First-principles data

| compound | symmetry | case | method | remark | result |
|---|---|---|---|---|---|
| TiMoCu$_2$ | P4mm | - | r2SCAN | - | average DOS within approximately ±0.2 eV of the Fermi level 1.025 states/eV per atom; avg. Fermi velocity v$_F$ 2.116 10⁵ m/s |
| CoPdSn$_4$ | P4/mmm | - | RPBE | - | average DOS within approximately ±0.2 eV of the Fermi level 0.510 states/eV per atom; Voigt–Reuss–Hill shear modulus 33.01 GPa; VRH Young's modulus 87.46 GPa; C11 127.2 GPa; C12 65.06 GPa; C13 58.53 GPa |
| Pt$_3$NiGeSi$_3$ | Pm | - | r2SCAN | - | average DOS within approximately ±0.2 eV of the Fermi level 0.252 states/eV per atom |
| CdI2-type PtSe$_2$ | - | ε = +2% along [0001], all other strain components zero | rev-vdW-DF2 | - | average DOS within approximately ±0.2 eV of the Fermi level 0.195 states/eV per atom; avg. Fermi velocity v$_F$ 3.778 10⁵ m/s; strain energy E$_s$ 0.913 meV atom⁻¹; σ (uniaxial, tension positive) 0.638 GPa |
| PtRuGeSi | Pmc2$_1$ | - | PBEsol | doubtful | average DOS within approximately ±0.2 eV of the Fermi level 0.110 states/eV per atom |
| Nb$_2$MnB$_2$ | P4/mbm | - | PBEsol | - | average DOS within approximately ±0.2 eV of the Fermi level 0.537 states/eV per atom; near-E$_F$ spin polarization 29.68 %; maximum atom-resolved spin moment 0.455 μB |
| AgAlTe$_2$ | P$\bar{3}$m1 | (0001)-plane biaxial strain: +3% | PW91 | doubtful | average DOS within approximately ±0.2 eV of the Fermi level 0.179 states/eV per atom |
| Ti4MoN5 | R-3m | +3% uniaxial strain along [0001], other dimensions held | r2SCAN | - | average DOS within approximately ±0.2 eV of the Fermi level 0.429 states/eV per atom |